DFT (PBEsol) run on In4Al2N3As3 [P3m1], at 6 GPa finished: theoretical energy gap = 0.00 eV